DFT results

## In3Ga2As2Sb3 [C2]
N12 results
average volume per atom: 30 A^3/atom

## NiAu2, (001) film, about 13 Å thick, with Ag for the outermost Au
BEEF-vdW results
net magnetic moment μ: 0.1 μB/atom

## ordered Cs0.5Rb0.5BrF [I4mm, no. 107], rubidium-site barium, on 1 of 5 sublattice sites
mBEEF results
remark: doubtful: it includes the strain energy of another functional's geometry
substitutional energy: -3.0 eV

## orthorhombic BeSiN2 [Pna21], Se substituting for Be, 1 in 8
evGW@r2SCAN results
theoretical largest Eg near the Fermi energy: 3.577 eV
theoretical HOMO-LUMO energy gap ΔEHL: 3.577 eV

## (101) ordered Hf0.8Ti0.2Zn surface [P4/mmm, no. 123], t_film = 6.3 Å
DFT-LDA results
WF: 3.8 eV

## pseudobrookite-type MgTi2O5, magnesium-site arsenic, on 1 of 6 sublattice sites
r2SCAN+D3(BJ)-ATM results
total spin moment ms of the cell: 1 μB
maximum atom-resolved spin moment: 0.156 μB

## Fe2Zn2OTe3 [P222_1, no. 17], neutral iron vacancy, 32 atoms per supercell
DFT (r2SCAN) results
remark: doubtful: it relaxed to a cell whose proportions differ from the given one's by over 8%
density of states N(E) averaged over approximately EF ± 0.4 eV: 0.329 states/eV per atom
near-EF spin polarization: -3.76 %
total spin moment ms of the cell: 3.557 μB
maximum atom-resolved spin moment: 3.347 μB

## HfZr2Rh2NiAl3 [Amm2], (010) surface, 18.2 Å film
vdW-DF3-opt1 results
density of states N(E) averaged over approximately EF ± 0.2 eV: 0.711 states/eV per atom

## Co3Pt [I4/mmm], (100) surface, 7.2 Å film
hybrid DFT (HSE06) results
theoretical Eg: 0.0 eV

## ScCu5Ga6Si [P1, no. 1], middle pair
HSEsol results
density of states N(E) averaged over approximately EF ± 0.4 eV: 0.213 states/eV per atom

## (101) CaPd2Au4 surface [I4/mmm, no. 139], t_film = 12.7 Å
DFT-LDA results
remark: doubtful: it includes the strain energy of another functional's geometry
surface energy per unit area: 1.5 J/m2

## In8Sn3 [C2/m], (100) surface, 5.1 Å film
DFT (r2SCAN) results
surface energy per unit area: 0.4 J/m2

## CrMn2C [Cmcm, no. 63], neutral carbon vacancy, 24 atoms per supercell, pure elements as reference
DFT (PBEsol) results
E_form: 1.0 eV

## V4Mo5 [I4/mmm], (110) surface, 19.4 Å film
HSEsol results
remark: doubtful: it includes the strain energy of another functional's geometry
surface energy per unit area: 3.2 J/m2

## WAl [P4/nmm], (001) surface, 11.6 Å film
rev-vdW-DF2 results
density of states N(E) averaged over approximately EF ± 0.2 eV: 0.203 states/eV per atom

## Al7P4Sb3 [R3], neutral Sb vacancy, 42-atom cell
DD-r2SCANH results
remark: doubtful
theoretical largest Eg near the Fermi energy: 0.919 eV

## InGeTe3 [R-3, no. 148], sheet, 1 monolayer
r2SCAN+D3(BJ) results
remark: doubtful
directionally averaged hole effective mass (harmonic mean): 0.276 mₑ

## ZrAgZn2 [Fm-3m, no. 225]
PET-OMat-S (machine-learned potential) results
lowest optical phonon frequency at Γ (imaginary shown as negative): 117.6 1/cm

## (010) orthorhombic Cu2GeSe3 surface, t_film = 11.7 Å
DFT-LDA results
surface energy per unit area: 0.5 J/m2

## MgCdZnSe3 [P3m1]
PET-OMAD-S (machine-learned potential) results
K0: 52 GPa

## (110) Rh4CoGa5 surface [P4/mmm, no. 123], t_film = 4.2 Å
DFT (PBEsol) results
surface energy per unit area: 1.7 J/m2

## La5Ag4Cu [P4/mmm], (110) surface, 5.2 Å film
hybrid DFT (HSE06) results
WF: 2.7 eV

## MnPd2Au [P4/mmm], neutral Pd vacancy, 32-atom cell, from the pure elements
SevenNet-0 (machine-learned potential) results
remark: doubtful: it relaxed to a cell whose proportions differ from the given one's by over 8%
E_form: 1.1 eV

## Zr3C2Si [P6_3/mmc, no. 194], neutral carbon vacancy, 36 atoms per supercell
DFT (r2SCAN) results
average outward relaxation of the first-neighbor shell around the defect: 0.110 Å
largest host-atom relaxation distance: 0.372 Å